DFT results

* In4AsSb3 (P-4m2): PET-OMAD-S (machine-learned potential) (remark: without LO-TO splitting) highest zone-center phonon 194 cm-1
* Pb$_3$Ge$_5$ (Pmm2), in the unit cell of Sn$_3$Ge$_5$: SevenNet-l3i5 (machine-learned potential) (remark: without LO-TO splitting) highest zone-center phonon 271 cm-1
* V$_2$WMo (Fm$\bar{3}$m): HSEsol (remark: without LO-TO splitting) highest zone-center phonon 308 cm-1
* Ca$_5$NbO$_6$ (C2/m), ε = +2.4% along [100], all other strain components zero: DFT (PBEsol) (remark: without LO-TO splitting) highest zone-center phonon 421 cm-1
* Zr$_2$SbS (R3m): DFT (PBEsol) (remark: without LO-TO splitting) highest zone-center phonon 360 cm-1
* TlTaF$_6$ (R$\bar{3}$): r2SCAN meta-GGA (remark: without LO-TO splitting) highest zone-center phonon 690 cm-1
* Al3BP3Sb (P3m1), at 4 GPa: DFT (PBEsol) (remark: without LO-TO splitting) highest zone-center phonon 548 cm-1
* GaAl3As4 (P-43m), -3% biaxial strain in the (001) plane: r2SCAN meta-GGA (remark: without LO-TO splitting) highest zone-center phonon 401 cm-1
* SbSeCl (P21/m): rVV10 (remark: without LO-TO splitting) highest zone-center phonon 205 cm-1
* Ca$_3$AsFBr$_2$ (P4/mmm): DFT (PBEsol) (remark: without LO-TO splitting) highest zone-center phonon 267 cm-1
* LuScIn4S8 (C2/m): DFT (PBEsol) (remark: without LO-TO splitting) highest zone-center phonon 295 cm-1
* LaTiZnGe$_2$ (I$\bar{4}$m2): PET-OMat-S (machine-learned potential) (remark: without LO-TO splitting) highest zone-center phonon 266 cm-1